Within LAK on r2SCAN geometries, an O atom (bonded to 2 In and 1 Ga; 3.28 Å from the defect) at interstitial H (charge +1; as a hydroxyl; nearest metals Zn at 2.4 Å, In at 2.6 Å, In at 2.9 Å, In at 3.1 Å and Ga at 3.2 Å) in amorphous InGaZnO4 of low density (5.24 g/cm³) (remark: such values missed their lab check; a learned potential made the glass) is found to have an oxygen-17 quadrupolar coupling C_Q of 5.01 MHz.